DFT results

[r2SCAN+rVV10] hydrogen-terminated 4H-SiC(0001) surface with one H bonded to each topmost Si, reaction Ru(PhEt)(Et-chd) → Ru(PhEt)* + Et-chd (Ru(PhEt)(Et-chd) = (1-ethyl-1,4-cyclohexadiene)(ethylbenzene)ruthenium), 0.98 nm² cell (remark: not checked against measurements; on the hexagonally stacked one of this polytype's two terraces): reaction energy from the separated reactants to the adsorbed products = 0.16 eV, ΔE, separated reactants → separated products = 0.65 eV, E_des of the gaseous product = 0.48 eV
[transition-state theory on optB88-vdW//r2SCAN+rVV10] a-Al₂O₃ with an OH site density of 7.2 sites/nm², reaction O-H* + MoCl5 → O-MoCl4* + HCl at a full inhibitor layer of trimethoxy(phenyl)silane (bound by SiPh(OMe)3 + H* → SiC8H11O2* + CH4O; 1.8 per nm²), 1.11 nm² cell, gas at 10 Pa (remark: not checked against measurements; one patch of a glass that a learned potential made; the slab has a lower form; with estimated vibrations): base-10 logarithm of the unimolecular rate constant from the adsorbed state in s⁻¹ at 400 °C = 4.0
[ωB97M-V//r2SCAN+rVV10] hydroxylated monoclinic HfO₂(1̄11) surface with 2.3 terminal and 2.3 bridging OH groups per nm², reaction MoOCl4 → MoOCl3* + Cl*, 1.31 nm² cell (remark: r2SCAN+rVV10 missed its lab check on barriers; a higher saddle may lie on the way; a lower path may exist; includes a surface proton's move; other bonds change too; the adsorbed molecule has a nearly broken bond): barrier height measured from the adsorbed state = 0.60 eV
[optB88-vdW//r2SCAN+rVV10] α-cristobalite SiO₂(101) slab terminated by single silanols at a coverage of 4.9 nm⁻², reaction O-H* + Ru(tmm)(CO)3 → O-Ru(CO)3(tmm·H)* (Ru(tmm)(CO)3 = tricarbonyl(trimethylenemethane)ruthenium), 1.63 nm² cell (remark: not checked against measurements): reaction energy from the separated reactants to the adsorbed products = -0.83 eV
[HSE06-D3(BJ)//r2SCAN+rVV10] Cu₂O(100) with 5.6 bridging OH/nm² standing in for copper's native oxide, carrying the product of the reaction O-H* + MoF₆ → O-MoF₅* + HF, H2 adsorbed, 1.43 nm² cell (remark: not checked against measurements; its electronic state is in doubt; the precursor's own reaction is doubtful): energy of molecular adsorption, with negative values meaning bound = -0.09 eV
[transition-state theory on r2SCAN+rVV10] clean Cu(111) surface, reaction CoCp(CO)2 → Co(CO)2* + C5H5* (CoCp(CO)2 = dicarbonyl(cyclopentadienyl)cobalt) at a full inhibitor layer of aniline (bound by aniline → C6H6N* + ½ H2; 5.4 per nm²), 1.48 nm² cell, gas at 10 Pa (remark: not checked against measurements; a surface atom is drawn up, over an unknown barrier; from a constrained structure, not a true saddle; its electronic state is in doubt; the final products' energy is unknown; with estimated vibrations): log10 of the net rate per site in s⁻¹ at 150 °C, for this reaction in the absence of competing ones = -35.5, log10 of the net rate per site in s⁻¹ at 250 °C, for this reaction in the absence of competing ones = -28.8, log10 of the net rate per site in s⁻¹ at 350 °C, for this reaction in the absence of competing ones = -24.3
[rev-vdW-DF2//r2SCAN+rVV10] amorphous WO3 with 4.1 OH per nm² (a model of tungsten's native oxide), reaction [C2H5O]* + MoCl5 → Cl* + [C2H5O]MoCl4 at a full inhibitor layer of ethanol (bound by EtOH + OH* → C2H5O* + H2O; 3.4 per nm²), 1.46 nm² cell (remark: not checked against measurements; a higher saddle may lie on the way; an unconfirmed saddle; one patch of a glass that a learned potential made): transition-state energy relative to the separated reactants = 0.94 eV, barrier height measured from the adsorbed state = 1.80 eV
[transition-state theory on optB88-vdW//r2SCAN+rVV10] a-Si₃N₄ with 4.3 NH₂/nm² and 4.3 NH/nm², reaction [C2H4S2]H* + Ru(EtCp)2 → [C2H4S2]Ru(EtCp)* + EtCpH (Ru(EtCp)2 = bis(ethylcyclopentadienyl)ruthenium) at a full inhibitor layer of 1,2-ethanedithiol (bound by ethanedithiol + NH2* → C2H5S2* + NH3; 3.4 per nm²), less one molecule per cell,, 1.16 nm² cell, gas at 10 Pa (remark: not checked against measurements; its edge-sharing tetrahedra may be unusually reactive; one patch of a glass that a learned potential made; the reference layer relaxed to a lower form; the slab has a lower form; with estimated vibrations): Arrhenius activation energy of the gaseous product's desorption step, 250 °C = 2.01 eV, lg(k_des/s⁻¹) for gaseous product desorption, T = 250 °C = -0.9
[r2SCAN+rVV10] clean TiN(100) surface, MoO2Cl2 adsorbed on a full inhibitor layer of butanoic acid (bound by nPrCOOH → C4H7O2* + ½ H2; 5.6 per nm²), 1.78 nm² cell (remark: not checked against measurements; the adsorbed precursor is ionized, so this holds only at about one per cell): energy of molecular adsorption, with negative values meaning bound = -0.79 eV
[r2SCAN+rVV10] clean Ru(0001) surface, reaction Ru(EtCp)2 → C14H17Ru* + H* (by C-H scission; Ru(EtCp)2 = bis(ethylcyclopentadienyl)ruthenium) at a full inhibitor layer of (diethylamino)trimethylsilane (bound by SiMe3(NEt2) → SiC7H18N* + ½ H2; 1.9 per nm²), 1.57 nm² cell (remark: the inhibitors move aside, over an unknown barrier): interatomic distance between the reacting carbon and hydrogen atoms at the transition state = 1.59 angstrom, interatomic distance between the reacting hydrogen and ruthenium atoms at the transition state = 1.67 angstrom, interatomic distance between the reacting carbon and ruthenium atoms at the transition state = 2.33 angstrom
[transition-state theory on rev-vdW-DF2//r2SCAN+rVV10] hydroxylated hexagonal La2O3(0001), with 10.0 OH per nm², reaction O-H* + Ru(EtCp)2 → O-Ru(EtCp)* + EtCpH (Ru(EtCp)2 = bis(ethylcyclopentadienyl)ruthenium), 1.20 nm² cell, gas at 10 Pa (remark: this method missed its lab check on sticking probabilities; the slab has a lower form; the surface has many forms, and lower ones may exist): log10 of the net rate per site in s⁻¹ at 150 °C, for this reaction in the absence of competing ones = -18.3, log10 of the net rate per site in s⁻¹ at 250 °C, for this reaction in the absence of competing ones = -15.1, log10 of the net rate per site in s⁻¹ at 350 °C, for this reaction in the absence of competing ones = -12.9, log10 of the net rate per site in s⁻¹ at 450 °C, for this reaction in the absence of competing ones = -11.3
[r2SCAN+rVV10] clean W(110) surface, bis(cyclopentadienyl)dihydridomolybdenum adsorbed on a full inhibitor layer of butanethiol (bound by BuSH → C4H9S* + ½ H2; 6.1 per nm²), 1.48 nm² cell (remark: not checked against measurements): energy of molecular adsorption, with negative values meaning bound = -0.36 eV
[transition-state theory on optB88-vdW//r2SCAN+rVV10] wurtzite-structure (B4) CoO(0001) with 5.7 bridging OH per nm², standing in for the native oxide of cobalt, reaction O-H* + Ru(tmm)(CO)3 → O-Ru(CO)3(tmm·H)* (Ru(tmm)(CO)3 = tricarbonyl(trimethylenemethane)ruthenium) at a full inhibitor layer of aniline (bound by aniline + OH* → C6H6N* + H2O; 3.6 per nm²), 1.40 nm² cell, gas at 10 Pa (remark: not checked against measurements; an upper limit; from a constrained structure, not a true saddle; the final products' energy is unknown; the true top may be higher; this method nearly closes the oxide's gap; with estimated vibrations): log10 of the net rate per site in s⁻¹ at 150 °C, for this reaction in the absence of competing ones = -24.8, log10 of the net rate per site in s⁻¹ at 250 °C, for this reaction in the absence of competing ones = -20.2, log10 of the net rate per site in s⁻¹ at 350 °C, for this reaction in the absence of competing ones = -17.0
[r2SCAN+rVV10] bare cubic TaN(100), distorted, reaction MoOCl4 → MoOCl3* + Cl*, 1.54 nm² cell (remark: this method missed its lab check on barriers; a structure isn't fully relaxed; its electronic state is in doubt; other bonds change too; the ideal slab's distortion is peculiar to this cell): max ΔE‡ from a minimum on the path = 0.54 eV
[transition-state theory on optB88-vdW//r2SCAN+rVV10] model Ru native oxide: disordered RuO₂ overlayer on Ru(0001), 3.8 OH per nm², inhibitor layer of pyridine (bound by pyridine → pyridine*), 1.57 nm² cell, 0.6 molecules per nm² (remark: r2SCAN+rVV10 missed its lab check on layers' densities and losses; its electronic state is in doubt; one patch of a glass that a learned potential made): log10[k_des,mol (s⁻¹)] at 150 °C = -0.4, log10[k_des,mol (s⁻¹)] at 250 °C = 3.0, log10[k_des,mol (s⁻¹)] at 350 °C = 5.3, log10[k_des,mol (s⁻¹)] at 450 °C = 6.9
[r2SCAN+rVV10] hydroxylated wurtzite ZnO(0001), with 5.6 bridging OH per nm², reaction [C6H6N]* + HfCl4 → Cl* + [C6H6N]HfCl3 at a full inhibitor layer of aniline (bound by aniline + OH* → C6H6N* + H2O; 4.9 per nm²), less one molecule per cell,, 1.44 nm² cell (remark: not checked against measurements; in the adsorbed product the ligand only bridges to the surface; the polar slab has an unscreened field): reaction energy from the separated reactants to the adsorbed products = -0.23 eV
[optB88-vdW//r2SCAN+rVV10] bare WC(0001), ending in W, reaction Ru(tmm)(CO)3 → Ru(tmm)(CO)2* + CO* (Ru(tmm)(CO)3 = tricarbonyl(trimethylenemethane)ruthenium), 0.88 nm² cell (remark: r2SCAN+rVV10 missed its lab check on barriers; a lower path may exist): transition-state energy relative to the separated reactants = -5.23 eV
[transition-state theory on rev-vdW-DF2//r2SCAN+rVV10] bare CoSi2(111), ending in a Si-Co-Si trilayer, reaction Hf(NMe2)4 → Hf(NMe2)3* + NMe2* (Hf(NMe2)4 = tetrakis(dimethylamido)hafnium) at a full inhibitor layer of (dimethylamino)trimethylsilane (bound by SiMe3(NMe2) → SiC5H14N* + H*; 2.7 per nm²), 1.10 nm² cell, gas at 10 Pa (remark: not checked against measurements; a surface atom is drawn up, over an unknown barrier; from a constrained structure, not a true saddle; the final products' energy is unknown; with estimated vibrations): log10 of the net rate per site in s⁻¹ at 150 °C, for this reaction in the absence of competing ones = -53.9, log10 of the net rate per site in s⁻¹ at 250 °C, for this reaction in the absence of competing ones = -45.1, log10 of the net rate per site in s⁻¹ at 350 °C, for this reaction in the absence of competing ones = -39.1
[transition-state theory on optB88-vdW//r2SCAN+rVV10] clean Co(0001) surface, reaction [C5H14NSi]* + CoCp(CO)2 → C5H5* + [C5H14NSi]Co(CO)2* (CoCp(CO)2 = dicarbonyl(cyclopentadienyl)cobalt) at a full inhibitor layer of (dimethylamino)trimethylsilane (bound by SiMe3(NMe2) → SiC5H14N* + ½ H2; 2.0 per nm²), less one molecule per cell,, 1.47 nm² cell, gas at 10 Pa (remark: not checked against measurements; from a constrained structure, not a true saddle; with estimated vibrations): log10 of the net rate per site in s⁻¹ at 150 °C, for this reaction in the absence of competing ones = -18.1, log10 of the net rate per site in s⁻¹ at 250 °C, for this reaction in the absence of competing ones = -12.1, log10 of the net rate per site in s⁻¹ at 350 °C, for this reaction in the absence of competing ones = -8.1
[optB88-vdW//r2SCAN+rVV10] Ge(100)-(2×1):H with one H per dimer atom, reaction PH2(tBu) → PH(tBu)* + H* (PH2(tBu) = (tert-butyl)phosphine), 1.28 nm² cell (remark: not checked against measurements): reaction energy from the separated reactants to the adsorbed products = -0.46 eV
[optB88-vdW//r2SCAN+rVV10] a-MoO₃ surface (4.1 OH nm⁻²) representing the native oxide of molybdenum, reaction [C4H9S]* + Ru(tmm)(CO)3 → [C4H9S]Ru(tmm)(CO)2* + CO (Ru(tmm)(CO)3 = tricarbonyl(trimethylenemethane)ruthenium) at a full inhibitor layer of butanethiol (bound by BuSH + OH* → C4H9S* + H2O; 4.1 per nm²), less one molecule per cell,, 1.46 nm² cell (remark: not checked against measurements; from a constrained structure, not a true saddle; one patch of a glass that a learned potential made): transition-state energy relative to the separated reactants = 0.89 eV, barrier height measured from the adsorbed state = 1.95 eV
[transition-state theory on r2SCAN+rVV10] Si(100)-(2×1), with one H on each dimer atom, carrying the product of Ru(PhEt)(Et-chd) → Ru(PhEt)* + Et-chd, reaction RuH(PhEt)* + H2 → RuH2(PhEt·H)*, 1.18 nm² cell, gas at 10 Pa (remark: not checked against measurements; a lower path may exist; the precursor's own reaction is doubtful; with estimated vibrations): base-10 logarithm of the Arrhenius A factor for reaction from the adsorbed precursor state in s⁻¹ at 250 °C = 12.1, base-10 logarithm of the unimolecular rate constant from the adsorbed state in s⁻¹ at 250 °C = 1.2